Computed values

We ran r²SCAN on monoclinic (P21/c) Hf0.5Zr0.5O2 with Mg on 3.12% of the cation sites and compensating vacancies on 1.56% of the O sites (clamped to the polar phase's (001) plane at +1% biaxial strain, in its own lowest orientation, one quasi-random Zr16Hf15MgO63 cell) (remark: not checked against measurements) and found that its energy relative to the polar Pca21 film is -49.0 meV per formula unit.

We ran rev-vdW-DF2 on r2SCAN+rVV10 geometries on one N2 molecule in Sc2O3 glass (remark: not checked against measurements; a learned potential made the glass; for the intact gas, which may also react with the glass) and found that its solution energy at the lowest site (from the free gas, negative if bound, median over 5 cells) is 1.89 eV.

We ran optB88-vdW on rev-vdW-DF2 geometries on an ordered monolayer of the phosphonic acid C12H27O3P (R-PO(OH)2 → RPO3H* + ½ H2, R = dodecyl) on bare Ni(111) (3.85 molecules per nm², 1 per cell) (remark: not checked against measurements; uncertain by about 0.2 μB) and found that its change in the ferromagnetic slab's spin moment on coating is 0.2 μB per molecule.

We ran HSE06 on r2SCAN geometries on an O atom (bonded to 1 In, 2 Ga and 1 Zn; 2.98 Å from the defect) at interstitial H (charge -1; as H on metal; nearest metals Ga at 1.5 Å, Zn at 2.3 Å, Ga at 3.1 Å, Ga at 3.2 Å and Ga at 3.2 Å) in amorphous In-Ga-Zn oxide (In:Ga:Zn = 1:2:1) (remark: such values missed their lab check; a learned potential made the glass; usually not the lowest form at this charge) and found that its quadrupole coupling C_Q of ¹⁷O is 2.67 MHz.

When the gallium-gallium pair (Ga_Al–Ga_Al) in α-aluminum(III) oxide (charge -1, spin 1/2, about C1 symmetry, nucleus: O with 3 Al at 1.81 to 1.92 Å and 1 Ga at 1.98 Å, 1.98 Å from the atom with the most spin) is calculated with DD-PBE0 on HSE06 geometries (remark: this charge is never the stable one), the isotropic ¹⁷O hyperfine coupling a is -164 MHz, the axial ¹⁷O hyperfine coupling b (A∥ = a + 2b) is -15.5 MHz, the quadrupole coupling eQVzz/h of ¹⁷O is 1.93 MHz and the net spin on the atom (in its Voronoi cell) is 0.102 electrons.

We ran r²SCAN on an O atom (neighbours Ga at 1.91 Å (which has 4 O), Zn at 1.92 Å (4 O), Zn at 1.98 Å (4 O), Zn at 2.17 Å (4 O); 3.84 Å from the defect) at an O vacancy (charge 0; the missing O was bonded to 2 Ga and 1 Zn; nearest metals Ga at 1.5 Å, Ga at 1.7 Å, Ga at 3.5 Å, Ga at 3.6 Å and Zn at 3.6 Å) in Ga-Zn-O in the amorphous phase (Ga:Zn at. ratio 1:1) (remark: not checked against measurements; a learned potential made the glass; includes a lasting rearrangement of the glass; with the core hole its sign may differ) and found that its initial-state O 1s binding-energy shift (relative to its element's mean in the defect-free film) is -0.14 eV and its initial-state O 1s binding-energy shift (relative to the same atom without the defect) is 0.36 eV.

We ran B2GP-PLYP-D3(BJ)//ωB97X-D3(BJ) on gaseous RhCp(vtms)(CO) (name: carbonyl(cyclopentadienyl)(vinyltrimethylsilane)rhodium) (remark: not checked against measurements) and found that its vertical ionization energy is 7.43 eV, its adiabatic ionization energy is 7.03 eV, its adiabatic electron affinity is 0.28 eV and its anion vertical detachment energy is 1.14 eV.

We ran RPBE//r2SCAN+rVV10 on a neutral Sn atom on Al's site in clean AlAs (110) (1.36 nm² cell) (remark: r2SCAN+rVV10 missed its lab check) and found that its segregation energy from the sixth atomic layer to the top atomic layer (negative if favourable) is -1.05 eV, its segregation energy from the sixth atomic layer to the second atomic layer (negative if favourable) is -0.40 eV, its segregation energy from the sixth atomic layer to the third atomic layer (negative if favourable) is -0.33 eV and its segregation energy from the sixth atomic layer to the fourth atomic layer (negative if favourable) is -0.23 eV.

When monoclinic (P21/c) Hf0.5Zr0.5O2 with La on 6.25% of the cation sites, compensating vacancies on 1.56% of the O sites and uncompensated vacancies on 1.56% of the O sites (stress-free, one quasi-random Hf15Zr15La2O62 cell) is calculated with HSE06 on r2SCAN+rVV10 geometries (remark: not checked against measurements), the calculated band gap (counting any defect levels) is 1.13 eV.

We ran CCSD(T) with measured sublimation enthalpies and rev-vdW-DF2's formation energy of the solid on the reaction 5 Ni(dmap)2(g) + 13 Al(C2H5)3(g) → Ni5Al3(s) + 10 Al(C2H5)2(dmap)(g) + 19/2 C2H4(g) + 19/2 C2H6(g) (dmap: 1-dimethylamino-2-propoxide) and found that its reaction enthalpy at 298 K is -22.96 eV.

When a substrate-free Hf0.5Zr0.5O2 film with a thickness of 6 cation layers, cut parallel to the (001) plane of the polar Pca21 crystal (polar axis c, Hf and Zr in alternate planes, 1×2 cell, with 2 × (OH⁻ added on the positive face and H⁺ added on the negative face), doped with 1 Ta for Hf and 1 N for O per 53 Å² cell, dopants in the outermost cation layer at the polarization's positive face) is calculated with r2SCAN+rVV10 (remark: not checked against measurements; includes a lasting rearrangement of the host; sensitive to the arrangement of H; the k-mesh can miss a band edge), the ionisation energy (polarization's positive face) is 6.45 eV, the ionisation energy (polarization's negative face) is 5.94 eV, the electron affinity (polarization's positive face) is 2.52 eV, the electron affinity (polarization's negative face) is 2.00 eV and the calculated band gap (counting any surface states) is 3.94 eV.

We ran r2SCAN ΔSCF on La on Zr's site next to Y on Zr's site in monoclinic ZrO2 (P21/c) (charge 0, atom: O with 2 Zr at 2.00 to 2.12 Å and 1 La at 2.23 Å, 2.2 Å from the defect) (remark: such values missed their lab check) and found that its core-level O 1s binding-energy shift (relative to the same site in the perfect crystal) is -0.28 eV, its core-level O 1s binding-energy shift (relative to the mean over O's sites in the perfect crystal) is -0.50 eV, its initial-state part of the O 1s shift (relative to the same site in the perfect crystal) is -0.31 eV and its final-state (screening) part of the O 1s shift (relative to the same site in the perfect crystal) is 0.03 eV.

When the carbon-carbon pair (C_O–C_O) in polar orthorhombic hafnium(IV) oxide (Pca21, No. 29) (charge +1, spin 1/2, on the O site with 4 Hf at a mean 2.18 Å and the O site with 4 Hf at a mean 2.18 Å, about C1 symmetry, nucleus: Hf with 5 O at 2.03 to 2.22 Å and 2 C at 2.23 to 2.26 Å, 2.23 Å from the atom with the most spin) is calculated with HSE06 (remark: hardly checked against measurements for such a metal; the electron may be partly the host's own; the orbital term is left out, and may be large; the isotropic part lacks core polarization), the isotropic ¹⁷⁷Hf hyperfine coupling a is -27.1 MHz and the axial ¹⁷⁷Hf hyperfine coupling b (A∥ = a + 2b) is 9.56 MHz.

When a lone Cu adatom at a square-microfaceted A step on Pd(111) is calculated with transition-state theory on r2SCAN+rVV10 with PBEsol's prefactor (remark: this method missed its lab check on barriers; the slab's magnetism may be an artefact; the prefactor is assumed, and may be tenfold off), the rate per path of descending the step by exchange (25 °C) is 96000 s⁻¹, the rate per path of descending the step by exchange (100 °C) is 2.9e+06 s⁻¹, the rate per path of descending the step by exchange (250 °C) is 1.4e+08 s⁻¹ and the rate per path of descending the step by exchange (400 °C) is 1.2e+09 s⁻¹.

When the gallium-hydrogen pair (Ga_Si–H_i) in 4H-carborundum (P63mc, No. 186) (on the quasi-cubic site of Si, net spin 1 μB at charge -1 and 0 μB at charge -2) is calculated with DD-r2SCAN + one-dimensional multiphonon theory with HSE06 coupling (remark: one charge is never the lowest (negative U); the pair isn't bound at some charges; such values missed their lab check badly, and real capture can be far faster), the direct multiphonon capture cross-section at 300 K (electron capture at charge -1) is 7.6e-19 cm².

When rock salt Al0.75Sc0.25N with As on 4.17% of the anion sites (stress-free, one quasi-random Al36Sc12N46As2 cell) is calculated with HSE06 on r2SCAN+rVV10 geometries (remark: the same calculation in r2SCAN+rVV10 missed its lab check), the energy relative to the wurtzite phase is 273.0 meV per formula unit.

When SiCl2 adsorbed on Si-terminated HfSi(210) (axes b < c < a) is calculated with optB88-vdW//rev-vdW-DF2 (remark: the same calculation in rev-vdW-DF2 missed its lab check on binding energies), the harmonic free energy of adsorption at 10 Pa (200 °C) is -1.32 eV, the harmonic free energy of adsorption at 10 Pa (300 °C) is -1.06 eV and the harmonic free energy of adsorption at 10 Pa (400 °C) is -0.80 eV.

We ran r2SCAN-D4/SMD//B3LYP-D4 on the aqueous oxidation of the Si-P bond of SiH2(OH)-PH2 (a cluster model of phosphorus-doped silicon) by H2O2 with HF (3 further explicit waters, etchant at 1 mol/L, its parts already together, multistep oxidation) (remark: this method missed its lab check) and found that its Gibbs energy barrier at 25 °C (largest rise from the reactants or any minimum reached first) is 48.8 kJ/mol and its log10 of the Eyring rate per bond in s⁻¹ (25 °C, 1 mol/L of preassociated etchant) is 4.2.

We ran ωB97M-V/C-PCM//B3LYP-D4 on aqueous F⁻-induced Si–Si bond cleavage of SiH2–SiH2 within the SiH2(SiH2)5 ring, a cluster model for a-Si (3 further explicit waters, etchant at 1 mol/L, an alternative to the lowest path found, associative path) (remark: this method missed its lab check; rough, as a constrained structure stands in for a saddle) and found that its Gibbs energy barrier at 25 °C (largest rise from the reactants or any minimum reached first) is 88.3 kJ/mol.

We ran RPBE on rescaled r2SCAN geometries on a free-standing 0.79 nm diameter [10-10] nanowire of Al3Ir (P63/mmc, No. 194) (24 atoms per repeat, as Al18Ir6, 300 K, current along the wire) (remark: not checked against measurements) and found that its ballistic conductance is 3.73 G₀, its ballistic conductance per cross-sectional area is 0.570 ×10¹⁵ S/m², its ratio to the bulk's ballistic conductance per area is 2.24 and its ratio to the bulk's conductivity (at the same constant relaxation time) is 1.50.

When a Zn atom (bonded to 4 O; 3.68 Å from the defect) (the higher in coupling of 2 such) at interstitial H (charge +1; as a hydroxyl; nearest metals Zn at 2.4 Å, Zn at 2.5 Å, Zn at 2.5 Å, Zn at 2.7 Å and In at 3.2 Å) in a-InGaZnO (In:Ga:Zn = 1:1:4) is calculated with LAK on r2SCAN geometries (remark: such values missed their lab check; a learned potential made the glass), the quadrupole coupling C_Q of ⁶⁷Zn is 15.1 MHz.

When vacancy-assisted rhodium migration in zirconium(IV) carbide (Fm-3m, No. 225) (on Zr's site, paired with a vacancy of Zr, rich limits set by the pure elements or spontaneous vacancies, ignoring other compounds) is calculated with r²SCAN (remark: this method missed its lab check; a lower path may be missing; diffusion in real samples may be far faster), the activation energy of diffusion with equilibrium vacancies (Zr-rich) is 10.74 eV and the activation energy of diffusion with equilibrium vacancies (C-rich) is 9.59 eV.

When a Cl atom (in Cl3Zr; bonded to Zr; one of 3 alike) of the adsorbed product of the step Si-H* + ZrCl4 → Si-ZrCl3* + HCl on Si0.5Ge0.5(100)(2×1) surface with one hydrogen atom bonded to each end of every dimer (coverage 0.82 per nm²) is calculated with PBEsol ΔSCF on r2SCAN+rVV10 geometries (remark: not checked against measurements; one random arrangement of the alloy; the product may have lower forms), the core-level Cl 2p3/2 binding-energy shift (relative to Cl bonded to Zr in gaseous ZrCl4) is -2.07 eV.

We ran r2SCAN+rVV10 on F-covered Ru(10-10) at a coverage of 13.1 F atoms/nm², starting from the clean surface (0.92 nm² cell) (remark: r2SCAN+rVV10's magnetism here may be an artefact) and found that its mean Bader charge (added F bonded to 2 Ru) is -0.60 e and its mean F-Ru bond length (added F bonded to 2 Ru) is 2.076 Å.

We ran r²SCAN on an O atom (bonded to 2 Ga and 1 Zn at 1.89 to 1.94 Å) in amorphous In-Ga-Zn oxide (In:Ga:Zn = 1:3:6) (defect-free, quenched sample 6) (remark: such values missed their lab check; a learned potential made the glass) and found that its quadrupole coupling C_Q of ¹⁷O is 5.49 MHz and its field-gradient asymmetry η is 0.35.

We ran rev-vdW-DF2 on H loss from SiH3Cl* to give SiH2Cl* and H* on the Si-terminated (10-12) facet of TaSi2 already carrying 7.9 Br adatoms per nm² (1.53 nm² cell) (remark: this method missed its lab check on clean surfaces' barriers; the layer has a lower arrangement that the search missed; the surface itself rearranges; may include a further rebuilding of the surface; it binds differently on the clean surface) and found that its energy of the transition state less that on the clean surface, both relative to the gas is 1.74 eV.

When the etch step *Ga + *NH2 + HCl(g) → *Ga-Cl + NH3(g) (HCl turning NH2 into NH3) on GaN(0001) with 75% of the surface Ga atoms terminated by NH2 and 25% by NH3 (1.05 nm² cell) is calculated with r2SCAN+rVV10 (remark: the polar slab has an unscreened field; the saddle covers only a later part of the step; the saddle may be that of another motion), the Ga-Cl distance at the transition state (a bond that the reaction forms) is 3.88 Å, the N-H distance at the transition state (a bond that the reaction forms) is 1.05 Å, the Cl-H distance at the transition state (a bond that the reaction breaks) is 3.46 Å, the N-Ga distance at the transition state (a bond that the reaction breaks) is 1.99 Å and the lower bound on the transition state's imaginary frequency is 149 cm-1.

When an O atom (bonded to 4 Zn at 1.91 to 2.03 Å) in amorphous In-Zn oxide (In:Zn = 1:5) (defect-free, quenched sample 6) is calculated with HSE06 on r2SCAN geometries (remark: such values missed their lab check; a learned potential made the glass), the quadrupole coupling C_Q of ¹⁷O is 2.25 MHz.

When the gas-phase reaction of WOF4 with CH3C(O)OH giving WO(CH3C(O)O)F3 and HF is calculated with PBE0-D3(BJ)//ωB97X-D3(BJ) (remark: the same calculation in ωB97M-V missed its lab check on transition metals' reaction enthalpies), the reaction enthalpy at 298 K is 5.2 kJ/mol.

We ran r2SCAN-D4//ωB97X-D3(BJ) on gaseous Y(OH)(OEt)2 (name: diethoxo(hydroxo)yttrium) (remark: not checked against measurements) and found that its vertical ionization energy is 8.39 eV, its adiabatic ionization energy is 8.24 eV, its vertical electron affinity is 0.34 eV, its adiabatic electron affinity is 0.53 eV and its anion vertical detachment energy is 0.67 eV.

When the reaction Mo(CH2CHCH2)Cp(CO)2* + O* → Mo(cyclo[CCHCHCHCH])(CH2CHCH2)(CO)2* + OH* on Mo(110) precovered with 4.6 O per nm² (1.75 nm² cell) is calculated with harmonic transition-state theory on rev-vdW-DF2 (remark: this method missed its lab check on clean surfaces' barriers; the barrier may be too high, as the path starts above the reactants' lowest state; may be too fast, as any rise to the separated fragments isn't counted), the log10 of the forward rate constant in s⁻¹ (200 °C, per site at unit coverages) is -8.7, the log10 of the forward rate constant in s⁻¹ (300 °C, per site at unit coverages) is -5.1 and the log10 of the forward rate constant in s⁻¹ (400 °C, per site at unit coverages) is -2.5.

We ran r2SCAN + one-dimensional multiphonon theory with HSE06 coupling on P on O's site in beta-Ga2O3 (C2/m) (on the O site with 3 Ga neighbours at a mean 1.91 Å, net spin 0 μB at charge +1 and 1 μB at charge 0, in a metastable form at charge +1) (remark: a lower electronic state was found; one charge is never the lowest (negative U); one vibration describes it poorly; from an extrapolated curve; other routes probably dominate; such values missed their lab check badly, and real capture can be far faster) and found that its direct multiphonon capture cross-section at 300 K (electron capture at charge +1) is 1.7e-21 cm².